Q: What does LDA give for tetragonal AlNi4Si3Y2 (P-4m2)?
A: The electronic DOS in a window of about ±0.4 eV centered on the Fermi energy is 0.597 states/eV per atom.

Q: What does vdW-DF-C09 give for trigonal Al2LaMgPt2 (P-3m1)?
A: The electronic DOS in a window of about ±0.4 eV centered on the Fermi energy is 0.575 states/eV per atom.